Simulation summary

compound & space group & case & theory & DOS near E$_{F}$ (about ±0.2 eV) [states/eV per atom] \\
\hline
Ru$_{2}$PtNi & No. 160 & (11$\bar{2}$0) surface, film thickness 6.7 Å & GGA-PBEsol & 1.422 \\
Pd$_{2}$TeSe$_{6}$ & No. 162 & (0001) surface, film thickness 9.7 Å & MVS & 0.422 \\